{"formula": "wet-etch scission of the Si-N bond in the silicon oxynitride cluster Si(OSiH3)2(NH2)-NHSiH3 by HF plus H3PO4", "case": "reactants plus 3 explicit H2O, preformed etchant complex conc. 1 M, associative mechanism", "xc": "r2SCAN-D4/SMD//B3LYP-D4", "remark": "this method missed its lab check", "Gibbs energy of the third intermediate relative to the separated reactants (adduct, 25 °C) [kJ/mol]": -76.3, "Gibbs energy of the fourth transition state relative to the separated reactants (Si-O breaks, 25 °C) [kJ/mol]": -20.9, "Gibbs energy of the fourth intermediate relative to the separated reactants (adduct, 25 °C) [kJ/mol]": -32.5, "Gibbs energy of the fifth transition state relative to the separated reactants (Si-O forms, 25 °C) [kJ/mol]": -5.8, "Gibbs energy of the fifth intermediate relative to the separated reactants (adduct, 25 °C) [kJ/mol]": -48.9, "Gibbs energy of the sixth intermediate relative to the separated reactants (adduct, 25 °C) [kJ/mol]": -59.3}
{"formula": "wet-etch scission of the Si-N bond in the silicon oxynitride cluster Si(OSiH3)(NH2)2-NHSiH3 by HF plus HCl", "case": "reactants plus 3 explicit H2O, preformed etchant complex conc. 1 M, associative mechanism", "xc": "PBE0-D3(BJ)/SMD//B3LYP-D4", "remark": "this method missed its lab check", "Gibbs energy of the third intermediate relative to the separated reactants (adduct, 25 °C) [kJ/mol]": -122.6, "Gibbs energy of the fourth transition state relative to the separated reactants (Si-N breaks, 25 °C) [kJ/mol]": -90.6, "Gibbs energy of the product complex relative to the separated reactants (25 °C) [kJ/mol]": -118.4}
{"formula": "BN cluster model B(NH2)2–NHB(NH2)2 undergoing B–N bond cleavage by acid hydrolysis with H3O⁺ (aq)", "case": "3 additional explicit water molecules, 1 M etchant, associative mechanism", "xc": "ωB97M-V/C-PCM//B3LYP-D4", "remark": "this method missed its lab check", "Gibbs energy of the third intermediate relative to the separated reactants (adduct, 25 °C) [kJ/mol]": -70.7, "Gibbs energy of the fourth intermediate relative to the separated reactants (adduct, 25 °C) [kJ/mol]": -15.3, "Gibbs energy of the fifth intermediate relative to the separated reactants (adduct, 25 °C) [kJ/mol]": -45.1, "Gibbs energy of the sixth transition state relative to the separated reactants (B-N breaks, 25 °C) [kJ/mol]": -15.6, "Gibbs energy of the product complex relative to the separated reactants (25 °C) [kJ/mol]": -46.8}
{"formula": "the aqueous cleavage of the Si-O bond of SiF3-OSn(OH)3 (a cluster model of a silicate of Sn) by F⁻", "case": "3 further explicit waters, etchant at 1 mol/L, associative path", "xc": "PBE0-D3(BJ)/SMD//B3LYP-D4", "remark": "this method missed its lab check; includes the metal's uptake of water; the metal may hold too few waters; forms with a further bridge, which can be much lower, were left out", "Gibbs energy of the third intermediate relative to the separated reactants (adduct, 25 °C) [kJ/mol]": -54.5, "Gibbs energy of the fourth intermediate relative to the separated reactants (adduct, 25 °C) [kJ/mol]": -52.5, "Gibbs energy of the fifth transition state relative to the separated reactants (Si-O breaks, 25 °C) [kJ/mol]": -24.0, "Gibbs energy of the product complex relative to the separated reactants (25 °C) [kJ/mol]": -39.7}
{"formula": "breaking of the Al-O bond by H3PO4(aq) in aluminum silicate modeled as the cluster Al(OH)2(H2O)-OSi(OH)3", "case": "1 M etchant, 3 more waters treated explicitly, bond from the metal to the incoming group forms first", "xc": "ωB97M-V/C-PCM//B3LYP-D4", "remark": "this method missed its lab check; includes the metal's uptake of water; the metal may hold too few waters; forms with a further bridge, which can be much lower, were left out", "Gibbs energy of the third intermediate relative to the separated reactants (with the bond whole and a new group other than water on the metal, 25 °C) [kJ/mol]": -33.6, "Gibbs energy of the product complex relative to the separated reactants (25 °C) [kJ/mol]": -28.4}
{"formula": "bond-breaking attack by aqueous H2O2, whose O–O bond stays intact, on the Sc–O bond of the Sc-silicate model cluster Sc(OH)2(H2O)–OSi(OH)3", "case": "1 M etchant, 3 more waters treated explicitly, bond from the metal to the incoming group forms first", "xc": "PBE0-D3(BJ)/SMD//B3LYP-D4", "remark": "this method missed its lab check; includes the metal's uptake of water; the metal may hold too few waters; forms with a further bridge, which can be much lower, were left out", "Gibbs energy of the third intermediate relative to the separated reactants (with the bond whole and a new group other than water on the metal, 25 °C) [kJ/mol]": -16.9, "Gibbs energy of the fourth transition state relative to the separated reactants (Sc-O breaks, 25 °C) [kJ/mol]": -8.3, "Gibbs energy of the product complex relative to the separated reactants (25 °C) [kJ/mol]": -28.6}
{"formula": "the aqueous oxidation of the Ge-Si bond of Ge(OH)3-SiH3 (a cluster model of SiGe) by H2O2 with F⁻", "case": "3 further explicit waters, etchant at 1 mol/L, its parts already together, multistep oxidation", "xc": "ωB97M-V/SMD//B3LYP-D4", "remark": "this method missed its lab check", "Gibbs energy of the third intermediate relative to the separated reactants (with the bond broken and nothing in its place, 25 °C) [kJ/mol]": -47.6, "Gibbs energy of the fourth transition state relative to the separated reactants (Si-F breaks, 25 °C) [kJ/mol]": 4.5, "Gibbs energy of the fourth intermediate relative to the separated reactants (with the bond broken and nothing in its place, 25 °C) [kJ/mol]": -18.9, "Gibbs energy of the fifth transition state relative to the separated reactants (Ge-O forms, O-O breaks and H transfer, 25 °C) [kJ/mol]": 41.7, "Gibbs energy of the product complex relative to the separated reactants (25 °C) [kJ/mol]": -453.3}
{"formula": "wet-etch step in which HF in water breaks the Zr-O bond of the ZrO2 cluster model Zr(OH)3-OZr(OH)3", "case": "1 M etchant, 4 more waters treated explicitly, bond from the metal to the incoming group forms first", "xc": "LC-ωPBE-D3(BJ)/SMD//B3LYP-D4", "remark": "this method missed its lab check; includes the metal's uptake of water; the metal may hold too few waters; forms with a further bridge, which can be much lower, were left out", "Gibbs energy of the third intermediate relative to the separated reactants (with the bond whole and a new group other than water on the metal, 25 °C) [kJ/mol]": -83.7, "Gibbs energy of the fourth transition state relative to the separated reactants (Zr-O breaks, 25 °C) [kJ/mol]": -81.9, "Gibbs energy of the product complex relative to the separated reactants (25 °C) [kJ/mol]": -111.0}